r2SCAN gives CoSi2 (Fm-3m) (fluorite-type structure, in tension along [110], other stresses relaxed) (remark: past the first instability in r2SCAN) a distance between the Co-Si neighbours that the load stretches most (at 15% tensile strain) of 2.477 Å, a distance between the Co-Si neighbours that the load stretches most (at 16.2% tensile strain) of 2.495 Å, a distance between the Co-Si neighbours that the load stretches most (at 16.9% tensile strain) of 2.504 Å, a distance between the Co-Si neighbours that the load stretches most (at 17.2% tensile strain) of 2.509 Å and a distance between the Co-Si neighbours that the load stretches most (at 17.5% tensile strain) of 2.511 Å.